First-principles data

r²SCAN+U+rVV10 gives Rb4CoBr6 [Cc] an electron occupation of the 4p subshell per rubidium atom of 6.0, a mean energy of the filled rubidium 4p states measured from the valence band edge of -9.30 eV, an electron occupation of the 3d subshell per cobalt atom of 7.3, a mean energy of the filled cobalt 3d states measured from the valence band edge of -3.34 eV, an electron occupation of the 4p subshell per bromine atom of 5.7 and a mean energy of the filled bromine 4p states measured from the valence band edge of -1.13 eV.

r²SCAN+U gives CoFeO(BO3) warwickite [Pnma] an electron occupation of the 3d subshell per cobalt atom of 7.2, a mean energy of the filled cobalt 3d states measured from the valence band edge of -2.52 eV, an electron occupation of the 3d subshell per iron atom of 5.6, a mean energy of the filled iron 3d states measured from the valence band edge of -6.56 eV, an electron occupation of the 2p subshell per boron atom of 1.0 and a mean energy of the filled boron 2p states measured from the valence band edge of -5.71 eV.